Computed values

According to r²SCAN, Sc6MgAg5 [Immm] has a density of states at the Fermi energy of 0.70 per eV per atom.